Calculated properties

| compound | system | functional | remark | core-level C 1s binding energy (from the vacuum level of the adsorbate-free surface, calibrated to one measured line) [eV] |
|---|---|---|---|---|
| bare a-HfO2 | C atom (in C5H7O2; bonded to O and 2 C; one of 2 alike) of reacted acetylacetone (enol) (split into C5H7O2 (on Hf) and H (on O)), surface concentration Γ = 0.84 nm⁻² | PBEsol ΔSCF on r2SCAN+rVV10 geometries | its lab check passed, but had no case like this; one small patch, and a learned potential made the glass; other products may be lower; less sure, as electrons probably drifted into a level that the hole pulls down | 292.94 |
| OH-terminated α-cristobalite SiO2(101) bearing 4.9 single Si–OH groups per square nanometer | C atom (in C5H5MgO3; bonded to H, 2 C and Mg) of the adsorbed product of the step O-Mg(C5H5)* + O3 → O-Mg(C5H5O3)* (earlier: MgCp2 binds at O-H and loses Cp as CpH), surface concentration Γ = 0.61 nm⁻² | r2SCAN ΔSCF on r2SCAN+rVV10 geometries | its lab check passed, but had no case like this; the product may have lower forms | 288.34 |